{"formula": "Cd₃Se₂Te", "sg": "P3m1", "case": "neutral cadmium monovacancy (VCd) (site 6 of 6), supercell of 36 atoms", "xc": "PBEsol", "mean outward shift of the defect site's first shell of neighbours [Å]": -0.149, "largest shift of a host atom [Å]": 0.321}
{"formula": "AlIn3Sb4", "sg": "P-43m", "xc": "r2SCAN", "volume [Å³ per atom]": 33.7}
{"formula": "tin molybdenum sulfide SnMoS₄", "sg": "Pmmn", "case": "arsenic-for-sulfur substitution (AsS) (next to 2 Mo and 1 Sn), site fraction 1/16", "xc": "PBE+D3(BJ)", "density of states within about 0.4 eV of the Fermi level [states/eV per atom]": 0.370}
{"formula": "gallium aluminum sulfide GaAlS₃", "sg": "P1̄", "case": "neutral gallium monovacancy (VGa), supercell of 30 atoms", "xc": "r2SCAN", "net spin moment of the cell [μB]": 1, "largest spin moment on one atom [μB]": 0.349}